DFT results

Formula, Case, Method, Remark, Result
O_i in an m-HfO2(010) stack with Mo(110) electrodes on both sides, "separation of 1.5 Å from the electrode's top atomic plane facing interface 1, areal concentration 9.4×10¹³ cm⁻²", hybrid DFT (HSE06), one site in one model, "Bader electrons gained by the electrode from the defect -0.98; qB(O), the net Bader charge -1.37 e"
"single Rh adatom at a B-type step on Rh(111) with 50% Ag in the edge row, at every other site", -, DFT (PBEsol), "the same calculation in r2SCAN+rVV10 missed its lab check on metal adatoms; the adatom is metastable, as it's lower once it enters or rearranges the surface; the added element's arrangement is assumed", "atomic adsorption energy at the ascending step edge, relative to the free atom (negative if bound) -5.857 eV"
bare (0001) face of ruthenium, "reaction HexSH → C6H13S* + H* (by S-H scission; HexSH = hexanethiol), 1.01 nm² supercell", r²SCAN+rVV10, -, "qB(reacting S, TS) from Bader charge analysis -0.15 e; qB(reacting H, TS) from Bader charge analysis -0.03 e"
gas-phase reaction In(NH2)2(NMe2) → In(NH2)(NMe2) + NH2, -, a collision-limit estimate on r²SCAN-D4//PBE0-D3(BJ), not checked against measurements, log10 of an upper bound on the high-pressure rate constant in s⁻¹ at 200 °C -10.6; log10 of an upper bound on the high-pressure rate constant in s⁻¹ at 300 °C -5.6; log10 of an upper bound on the high-pressure rate constant in s⁻¹ at 400 °C -2.0
"bare NiSi(010), in the setting Pnma, whose b is the shortest axis", "surface Si atom (bonded to 4 Ni and Si, and to Cl of the adsorbate; 0.1 Å above the adsorbate-free surface's top heavy atom) beside reacted SiH3Cl (split into SiH3 (on Ni and Si) and Cl (on Si)), coverage 0.89 per nm²", r²SCAN ΔSCF on r²SCAN+rVV10 geometries, "its lab check passed, but had no case like this; the thin slab distorts; the surface is metastable, as it has a lower form; other products may be lower", silicon 2p3/2 electron binding energy below the Fermi level after calibration against a single experimental peak 99.87 eV; Si 2p3/2 relative binding energy (substrate line set to zero) 0.30 eV; initial-state term of ΔEB(Si 2p3/2) relative to the substrate line 0.22 eV; core-hole screening contribution to the Si 2p3/2 BE shift relative to the substrate signal 0.08 eV
SiH3N(C(CH3)(NCH(CH3)2))(CH(CH3)2) adsorbate on NiSi2(111) with silicon termination, -, detailed balance with unit sticking on optB88-vdW//rev-vdW-DF2, the same calculation in rev-vdW-DF2 missed its lab check on binding energies, lg(k_des/s⁻¹) at T = 200 °C 9.8; lg(k_des/s⁻¹) at T = 300 °C 11.2; lg(k_des/s⁻¹) at T = 400 °C 12.2
4H-SiC, "vacancy–fluorine complex (VSi–FC), 4H polytype, charge 0, spin 1/2, on the hexagonal site of C and the quasi-cubic site of Si, about C1 symmetry, nucleus: C with 3 Si at 1.83 Å, with the most spin", r²SCAN on HSE06 geometries, in a test radical the isotropic part was over 25% off the all-electron value, isotropic ¹³C hyperfine coupling constant 147 MHz; b(¹³C) (where A∥ = a + 2b) 53.8 MHz
amorphous In-Ga oxide (In:Ga = 1:2), metal atom (of those within 4 Å) whose 1s level changes most at an O vacancy (charge +2), DFT (r2SCAN), such values missed their lab check; a learned potential made the glass; some sites include a lasting rearrangement of the glass, mean abs(C_Q) of ⁷¹Ga for 6 sites with Ga as that atom 27.9 MHz; minimum magnitude of C_Q(⁷¹Ga) over 6 such Ga sites 10.9 MHz; largest absolute ⁷¹Ga NQCC (C_Q) across 6 sites where that atom is Ga 61.1 MHz; 1σ scatter in the magnitude of C_Q(⁷¹Ga) over 6 sites occupied by Ga 17.7 MHz
hexagonal wurtzite ZnO with 4.17% anion-site S doping, "Zn48O46S2 periodic cell, no epitaxial constraint, relaxed lattice", DFT (r2SCAN), not checked against measurements, stiffened longitudinal acoustic velocity along c 6.46 km s⁻¹
gas-phase oxidative addition of NH3 to Rh(Me-amd)(CO) to give RhH(Me-amd)(NH2)(CO), "Me-amd: N,N'-dimethylacetamidinate", r²SCAN-D4//ωB97X-D3(BJ), the same calculation in ωB97M-V missed its lab check on activation energies, enthalpy of the singlet transition state relative to the separated reactants at 298 K -25.9 kJ/mol
Ti(C2H5)Br3(ads) → TiBr3(ads) + C2H5(ads) on γ-TiAl(110) with Al termination, -, r²SCAN+rVV10//rev-vdW-DF2, this method puts whole depositions too far uphill; the energy of spin polarization is rev-vdW-DF2's; the slab's lower magnetic state isn't used, "surface reaction energy ΔE, each adsorbate in its own cell 0.39 eV"
Gd in place of Hf at the head-to-tail 90° domain wall on (011) in polar orthorhombic (Pca21) HfO2, "a twin that exchanges b and c, by the operation (a,c,b), charge -1, defect at (0.5, 0.5, 0) of the non-polar parent's cell, one defect per 74 Å² of wall, wall moving with oxygen staying in its cation tetrahedron", r²SCAN+rVV10, "not checked against measurements; the periodic cell distorts the wall's potential step; the wall slides freely from some places; uncorrected for its images' field, which can attract the wall", "Ea for the wall step through the defect, easier direction 0.014 eV; harder-direction activation barrier for a domain-wall step across the defect 0.170 eV; largest overall uphill energy for the domain wall to get past the defect, easier of the two directions 0.263 eV; overall energy barrier for the domain wall to pass the defect, harder direction 0.294 eV"
"Si0.5Ge0.5(100)-(2×1), with one Cl on each dimer atom", "etch step (*Ge)2(*SiCl)GeCl + Cl2(g) → (*Ge)2GeCl2 + *SiCl2 (Cl2 breaking the Ge-Si dimer bond), at the Ge that starts bonded to Cl at 2.16, Ge at 2.44, Ge at 2.45 and Si at 2.47 Å, whose 2.47 Å bond breaks, 1.22 nm² cell", HSE06-D3(BJ)//r²SCAN+rVV10, not checked against measurements; one random arrangement of the alloy, "binding energy of the reactant to the surface (negative if bound) -0.20 eV; reaction energy from separated reactants to product -1.62 eV; ΔE_rxn (separated reactants → product, best site found) -1.72 eV"
the gas-phase abstraction MoCl5 + SiH3 → MoCl4 + SiH3Cl, -, PBE0-D3(BJ)//ωB97X-D3(BJ), the same calculation in ωB97M-V missed its lab check on transition metals' reaction enthalpies, reaction enthalpy ΔHr (298 K) -268.0 kJ/mol
WSi2(s) formation via WCl6(g) + 5 SiH4(g) → WSi2(s) + 3 SiCl2(g) + 10 H2(g), -, rev-vdW-DF2, "this method missed its lab check, putting depositions too far uphill", "reaction energy from total electronic energies -0.68 eV; reaction free energy ΔG(T = 200 °C, pi = 1 bar for each gas) -5.28 eV; reaction free energy ΔG(T = 300 °C, pi = 1 bar for each gas) -6.14 eV; reaction free energy ΔG(T = 400 °C, pi = 1 bar for each gas) -7.03 eV"
"amorphous mixed oxide of indium, gallium and zinc in the atomic proportions 4:1:1", "O atom (of a hydroxyl; neighbours In at 2.20 Å (which has 6 O), Zn at 2.23 Å (4 O), In at 2.33 Å (6 O); H at 0.974 Å; 0.97 Å from the defect) at interstitial H (charge +1; as a hydroxyl; nearest metals In at 2.6 Å, Zn at 2.6 Å, In at 2.7 Å, In at 2.8 Å and Ga at 3.2 Å), broadening width 1 eV, energies corrected to reproduce the experimental peak in ZnO", r²SCAN with half a core hole, not checked against measurements; a learned potential made the glass, "σ_peak (O K-edge absorption, 1st of 3 peaks) 1.32 Mb; σ_abs at O K-edge peak 2 of 3 0.97 Mb; σ_peak (O K-edge XAS, peak 3 of 3) 0.48 Mb"